When substitutional Ca on the Ga site paired with substitutional Cl on the O site in monoclinic Ga₂O₃ (charge +2, spin 1, on the Ga site with 4 O at a mean 1.84 Å and the O site with 3 Ga at a mean 1.91 Å, about C1 symmetry, nucleus: Ga with 4 O at 1.81 to 1.89 Å, 1.89 Å from the atom with the most spin) is calculated with HSE06 (remark: the isotropic part lacks core polarization), the smallest-magnitude principal value of the ⁶⁹Ga hyperfine tensor is -29.8 MHz, the ⁶⁹Ga principal hyperfine coupling constant (second largest in magnitude) is -30.8 MHz and the largest-magnitude principal value of the ⁶⁹Ga hyperfine tensor is -32.2 MHz. We ran HSE06 on substitutional K on the Ga site in GaN (charge +1, spin 3/2, about Cs symmetry, nucleus: Ga with 4 N at 1.95 Å, 2.79 Å from the atom with the most spin) (remark: a state with opposed spins is lower; the ground state is unsure; the isotropic part lacks core polarization) and found that its smallest-magnitude principal value of the ⁶⁹Ga hyperfine tensor is -3.21 MHz, its ⁶⁹Ga principal hyperfine coupling constant (second largest in magnitude) is -3.57 MHz and its largest-magnitude principal value of the ⁶⁹Ga hyperfine tensor is -3.60 MHz. When antisite Ga on the P sublattice in GaP (charge -1, spin 1/2, about Cs symmetry, nucleus: Ga with 4 P at 2.36 Å, 6.01 Å from the atom with the most spin, mean of 2 alike) is calculated with HSE06 (remark: the isotropic part lacks core polarization), the smallest-magnitude principal value of the ⁶⁹Ga hyperfine tensor is 42.1 MHz, the ⁶⁹Ga principal hyperfine coupling constant (second largest in magnitude) is 43.0 MHz and the largest-magnitude principal value of the ⁶⁹Ga hyperfine tensor is 59.4 MHz. We ran HSE06 on substitutional Se on the As site paired with a Ga-site vacancy in GaAs (charge 0, spin 1, about Cs symmetry, nucleus: Ga with 4 As at 2.44 to 2.47 Å, 2.44 Å from the atom with the most spin, mean of 2 alike) (remark: the ground state is unsure; the isotropic part lacks core polarization) and found that its smallest-magnitude principal value of the ⁶⁹Ga hyperfine tensor is -22.1 MHz, its ⁶⁹Ga principal hyperfine coupling constant (second largest in magnitude) is -27.4 MHz and its largest-magnitude principal value of the ⁶⁹Ga hyperfine tensor is -29.0 MHz.